Formula & Symmetry & Case & Functional & Remark & Result \\
\hline
amorphous indium gallium zinc oxide with an atomic ratio of In:Ga:Zn = 2:1:2 & - & In atom (neighbours O at 2.16, 2.20, 2.21 and 2.21 Å; nearest metal Zn at 3.07 Å; 1.97 Å from the defect) with the most spin in its sphere at an O vacancy (charge +1; the missing O was bonded to 3 In and 1 Zn; nearest metals In at 2.0 Å, Zn at 2.1 Å, In at 2.2 Å, In at 2.6 Å and Zn at 3.6 Å) & r2SCAN & not checked against measurements; a learned potential made the glass; this method's Ga and In couplings were 30 to 70% too small in two measured radicals; the isotropic part lacks core polarization; this form is never the stable one in HSE06 & a_iso(¹¹⁵In) 3523 MHz; ¹¹⁵In HFCC (smallest-magnitude principal component) 3434 MHz; ¹¹⁵In HFCC (intermediate-magnitude principal component) 3436 MHz; ¹¹⁵In HFCC (largest-magnitude principal component) 3699 MHz \\
diamond(111), with one H on each top C atom & - & reaction C-H* + MoO2Cl2 → C-MoO2Cl* + HCl (ligand exchange on a hydrogen-ended surface), surface cell area 0.88 nm² & HSE06-D3(BJ)//r²SCAN+rVV10 with a ωB97M-V cluster correction & not checked against measurements; its electronic state is in doubt & forward reaction barrier from the adsorbed state 3.84 eV; overall kinetic barrier for reaction and desorption (largest cumulative climb between any state and a later one) 3.84 eV \\
tin substituted for one ruthenium atom 4.2 Å beneath the CsCl-type RuSi(110) surface terminated by both ruthenium and silicon & - & - & rev-vdW-DF2 & this method missed its lab check on pure metals & substitution energy E_sub (Sn from solid α-Sn, Ru to solid Ru) 4.77 eV \\
gas-phase fragmentation reaction [Fe(CO)4(OH2)]⁺ → [H2O]⁺ + Fe(CO)4 & - & - & ωB97M-V//ωB97X-D3(BJ) & not checked against measurements; the double hybrid and the other functionals disagree; a ground state's spin is unsure & ΔE of dissociation at 0 K 6.38 eV \\
hexagonal lanthanum(III) oxide & P-3m1, trigonal & B in an interstitial position (B_i) & r2SCAN & - & shortest B–O bond length, q = +3 1.38 angstrom; shortest B–O bond length, q = -1 1.36 angstrom; shortest B–O bond length, q = -3 1.42 angstrom \\
dissociation of adsorbed COH into adsorbed CO and H on Ir(211) & - & - & r²SCAN+rVV10//rev-vdW-DF2 & not checked against measurements & reaction energy for separately adsorbed reactants and products -1.26 eV \\
clean InP(110) surface after uptake of 5.4 F atoms/nm² & - & surface unit cell of 1.47 nm² & RPBE//r²SCAN+rVV10 & a rebuilt layer, which a real surface needn't reach; r2SCAN+rVV10 missed its lab check on level shifts & ΔE_vac vs. the unmodified surface (referenced to the potential deep in the slab) 0.48 eV \\
pristine (-111) facet of m-HfO2 & - & C atom (in C3H8N; bonded to 3 H and N) of the adsorbed product of the step Hf(NEtMe)4 → Hf(NEtMe)3* + NEtMe*, at a coverage of 0.76/nm² & r²SCAN ΔSCF on r²SCAN+rVV10 geometries & its lab check passed, but had no case like this; the product may have lower forms & C 1s core-level binding energy (CLBE, from the surface's pre-adsorption vacuum level, aligned to one measured peak) 290.10 eV \\
In-substituted wurtzite GaN (16.7% cation-site substitution) & - & film orientation (0001), +1% biaxial strain, Ga40In8N48 simulation cell, one quasi-random structure & PBEsol & not checked against measurements & a-axis lattice parameter 3.273 angstrom; lattice constant c 5.243 angstrom \\
aluminium antimonide (AlSb) & F-43m, cubic & C substitutional on Sb (C_Sb), charge state -1, free-carrier scattering neglected, defect concentration 1 × 10²⁰ cm⁻³ & PBEsol (partly with r²SCAN force constants) + T-matrix and Boltzmann transport & the same calculation in r2SCAN missed its lab check on dopants that give free carriers & average defect scattering rate of 0.5 THz phonons from mass contrast alone 0.063 ns⁻¹; average defect scattering rate of 1 THz phonons from mass contrast alone 1.0 ns⁻¹; average defect scattering rate of 1.5 THz phonons from mass contrast alone 8.1 ns⁻¹; average defect scattering rate of 2 THz phonons from mass contrast alone 32 ns⁻¹; average defect scattering rate of 3 THz phonons from mass contrast alone 140 ns⁻¹ \\
O vacancy plus added NH near the interface between amorphous SiO2 and the amorphous InGaZnO4 beneath it & - & 3.3 Å into the a-InGaZnO4 from interface 1 & HSE06 & one site in one model; the passivant doesn't stay bonded at the defect; this method missed its lab check & Fermi-contact term A_iso for N-14, atom of highest spin density, q = +4 21.5 MHz \\
IGZO (ZnInGaO4) & R3m, rhombohedral & Zr substitutional on Ga (Zr_Ga), each chemical potential set to the energy per atom of the pure element & HSE06 & a hybrid suits this metal reservoir poorly; not checked against measurements & formation energy with the Fermi level at midgap -4.66 eV; q minimizing the formation energy E_f(q) at EF = Eg/2 above the VBM 1 e; defect formation energy at the valence band maximum (q = +1) -6.17 eV \\